Simulation summary

crystal, case, functional, remark, quadrupole coupling C_Q of ⁶⁷Zn [MHz], field-gradient asymmetry η
amorphous form of InGaZnO₄, "Zn atom (bonded to 4 O; 3.84 Å from the defect) at interstitial H (charge +1; as a hydroxyl; nearest metals Zn at 2.4 Å, Zn at 2.5 Å, Zn at 2.6 Å, In at 2.7 Å and Zn at 2.9 Å)", r2SCAN meta-GGA, such values missed their lab check; a learned potential made the glass; includes a lasting rearrangement of the glass, -26.8, 0.77